Calculated properties

With RPBE, we obtain for F diffusion along the [1-100] symmetric tilt boundary with a (11-21) boundary plane in hcp Ru (remark: the same calculation in r2SCAN missed its lab check) an energy of F in the substitutional position above its ground-state configuration there of 0.00 eV, an E(F_Ru + V_Ru pair) − E(most stable F state there) of 0.87 eV and an energy penalty for interstitial occupancy by F relative to its most stable state there of 1.42 eV.
Calculations on F diffusion along the Σ5 (001) twist grain boundary in bcc W with RPBE (remark: the same calculation in r2SCAN missed its lab check) yield an energy of F in the substitutional position above its ground-state configuration there of 0.30 eV and an energy penalty for interstitial occupancy by F relative to its most stable state there of 0.00 eV.
Calculations on F diffusion along the Σ7 (321)[-111] symmetric tilt grain boundary in fcc Ir with RPBE (remark: the same calculation in r2SCAN missed its lab check) yield an energy of F in the substitutional position above its ground-state configuration there of 0.00 eV, an E(F_Ir + V_Ir pair) − E(most stable F state there) of 0.28 eV and an energy penalty for interstitial occupancy by F relative to its most stable state there of 1.27 eV.